Computed values

Calculations on the (10-14) rhombohedral Hg2TeSe surface (space group R3m, No. 160) with r²SCAN+rVV10 yield an E_surf of 0.2 J m⁻².
Calculations on the carbon interstitial in cubic Cu3Zr3O (space group Fd-3m, No. 227) with r²SCAN yield a C binding energy (one added atom) of 1.47 eV, a ΔV on adding one C atom of 6.9 Å^3 and a change in total magnetization of the cell upon insertion of one C atom of 0.00 μ_B.
With r²SCAN, we obtain for monoclinic BaSeO3 (space group P2_1/m, No. 11) a hole polaron level depth (ε_pol − E_VBM) of 1.68 eV, an E_ST (hole) of 0.61 eV and an energy level above the VBM of a hole self-trapped on O of 0.00 eV.
Calculations on trigonal Cu2Ni7 (space group P-3m1, No. 164) with r²SCAN yield an enthalpy of formation of 0.0 eV per atom.